We ran DD-r2SCANH with spin-orbit coupling on elpasolite Cs₂F₆KY and found that its DD-r²SCANH direct–fundamental gap difference Eg,dir − Eg is 0.00 eV.

We ran DD-r2SCANH with spin-orbit coupling on Al₂Se₄Zn (No. 38) and found that its DD-r²SCANH direct–fundamental gap difference Eg,dir − Eg is 0.13 eV.